Compound & Symmetry & System & Method & Calculated E$_g$ [eV] & observed \\
\hline
PtSe2 & Pnnm & - & DFT-HSE06 & 0.00 & PtSe2 (1T, P-3m1): band gap = 0.62 eV (film, bilayer, scanning tunneling spectroscopy) \\
CaScAl$_6$ & P4/mmm & +3% biaxial strain in (001), no Poisson relaxation & DFT-r2SCAN & 0.00 & - \\
Ge$_2$Bi$_2$S$_2$Te$_3$ & R3m & - & rev-vdW-DF2 & 0.43 & - \\
AuAgS$_4$ & P2/c & +3% biaxial strain in (001), no Poisson relaxation & B1WC & 1.32 & - \\
TaNi6As & P4/mmm & - & r2SCAN-L & 0.00 & - \\
FeTa$_2$Ga$_2$ & P4/mbm & - & DFT (LDA) & 0.00 & - \\
Hf$_2$TiS$_4$Se$_2$ & Cm & - & DFT-r2SCAN & 0.49 & - \\
Sr2Nb2O7 & Cmc21 & -3% uniaxial strain along [100], other dimensions held & DFT-r2SCAN & 3.31 & unstrained Sr2Nb2O7 (layered perovskite, Cmc21): band gap = 3.9 eV \\